First-principles data

r2SCAN+rVV10 with HSE06 band edges predicts that a cobalt(0001)/B-type pentoxide-structured tantalum pentoxide (100) stack has a Schottky barrier to the conduction band of 1.00 eV.
r2SCAN with HSE06 band edges predicts that yttrium monosilicide/InGaAs2(110) (remark: this method failed a lab check: a barrier's change between two contacts on one III–V crystal; this method failed a lab check: a barrier's change between two nitrides or other such compounds on Si or Ge) has a Schottky barrier to the conduction band of -0.20 eV and a Schottky barrier to the valence band of 0.72 eV.
r2SCAN+rVV10 with HSE06 band edges predicts that a cobalt(0001)/BaO-terminated cubic perovskite-structured barium stannate (001) stack (remark: the interface didn't stay intact) has a Schottky barrier to the conduction band of -0.77 eV.
r2SCAN with HSE06 band edges gives titanium aluminide/gallium antimonide (110) (remark: this method failed a lab check: a barrier's change between two contacts on one III–V crystal; this method failed a lab check: a barrier's change between two nitrides or other such compounds on Si or Ge) a Schottky barrier to the conduction band of 0.32 eV and a Schottky barrier to the valence band of 0.22 eV.
r2SCAN+rVV10 with HSE06 band edges gives a CuPd(110)/alumina(01−12) (corundum type) stack a Schottky barrier to the conduction band of 4.45 eV.
r2SCAN+rVV10 with HSE06 band edges gives a scandium trialuminide (111)/scheelite-structured YLF(112) stack a Schottky barrier to the conduction band of 3.36 eV.
r2SCAN+rVV10 with HSE06 band edges predicts that P6/mmm LaCu2(10-11) on P63mc GaN(10-10) (remark: this method failed a lab check: a barrier's change between two metals on one substrate) has a Schottky barrier to the conduction band of 1.26 eV and a Schottky barrier to the valence band of 1.94 eV.
r2SCAN with HSE06 band edges predicts that tantalum disilicide/gallium nitride (0001) (remark: this method failed its lab check) has a Schottky barrier to the conduction band of 0.25 eV and a Schottky barrier to the valence band of 2.90 eV.
r2SCAN with HSE06 band edges gives HfSn/AlGaSb2(110) (remark: this method failed its lab check) a Schottky barrier to the conduction band of 0.30 eV and a Schottky barrier to the valence band of 0.54 eV.
r2SCAN+rVV10 with HSE06 band edges predicts that a Co2FeAl(100)/silver zinc tin sulfide (001) Schottky contact (remark: this method failed a lab check: a barrier's change between two metals on one substrate) has a Schottky barrier to the conduction band of 0.21 eV and a Schottky barrier to the valence band of 1.12 eV.
r2SCAN+rVV10 with HSE06 band edges gives Pm-3m VRh3(110) on Fd-3m Lu2Sn2O7(110) (remark: this method failed a lab check: a barrier's change between two metals on one substrate) a Schottky barrier to the conduction band of 1.57 eV and a Schottky barrier to the valence band of 2.88 eV.
r2SCAN+rVV10 with HSE06 band edges gives monolayer SnS on Pb(111) (remark: this method failed a lab check: a barrier's change between two contacts, against spectra) a Schottky barrier to the conduction band of 0.751 eV and a Schottky barrier to the valence band of 1.387 eV.
r2SCAN with HSE06 band edges predicts that HfOs on Si(110) (remark: this method failed its lab check) has a Schottky barrier to the conduction band of 0.30 eV and a Schottky barrier to the valence band of 0.82 eV.
r2SCAN with HSE06 band edges predicts that titanium silicon carbide/AlGaN2(0001) (remark: this method failed its lab check) has a Schottky barrier to the conduction band of 2.07 eV and a Schottky barrier to the valence band of 2.11 eV.
r2SCAN with HSE06 band edges gives iridium monosilicide/germanium(110) a Schottky barrier to the conduction band of 0.62 eV and a Schottky barrier to the valence band of 0.03 eV.
r2SCAN with HSE06 band edges gives scandium trialuminide/silicon(001) (remark: this method failed its lab check) a Schottky barrier to the conduction band of 0.27 eV and a Schottky barrier to the valence band of 0.85 eV.